DFT results

AlSc (Pm-3m, No. 221), substitutional In on the Sc site by RPBE on r2SCAN geometries (remark: not checked against measurements) => dissolution energy of In with elemental bulk In and Sc as reference states 1.30 eV
AlCTi2 (P63/mmc, No. 194), substitutional K on the Al site by optB86b-vdW on r2SCAN geometries (remark: not checked against measurements) => dissolution energy of K with elemental bulk K and Al as reference states 4.05 eV
extra Ni atom in methyl-doped organosilicate glass (SiCOH) at one CH3 to three Si, charge state q = +2, electron chemical potential at midgap, average over the cells' most stable sites by PBEsol on r2SCAN geometries (remark: not checked against measurements; the glass is a bond-switching model) => solution energy with bulk nickel as the reference state 5.58 eV, solution energy referenced to the isolated Ni atom 0.12 eV
Rh atom inserted into amorphous MgAl2O4, charge state q = +3, electron chemical potential at midgap, average over the cells' most stable sites by DD-PBE0 on r2SCAN geometries (remark: not checked against measurements; a learned potential made the glass) => solution energy referenced to the isolated Rh atom -0.89 eV
AlCTa2 (P63/mmc, No. 194), interstitial Sn by RPBE on r2SCAN geometries (remark: not checked against measurements; it pushes an atom of Al off its site) => E_sol(Sn) vs. bulk Sn 2.85 eV
RhSi (Pnma), interstitial V by PBEsol on r2SCAN geometries (remark: not checked against measurements) => E_sol(V) vs. bulk V 3.35 eV
TiSi (Pnma), interstitial Cd by RPBE on r2SCAN geometries (remark: not checked against measurements; it pushes an atom of Si off its site) => E_sol(Cd) vs. bulk Cd 5.57 eV
NiSi2 (Fm-3m, No. 225), substitutional Rh on the Ni site, element-rich limits at μi = μi(pure element) or where a vacancy formation energy reaches zero, other compounds neglected by r2SCAN meta-GGA (remark: not checked against measurements) => solution energy of Rh under Ni-rich conditions, relative to bulk Rh -1.44 eV, solution energy of Rh under Si-rich conditions, relative to bulk Rh -1.78 eV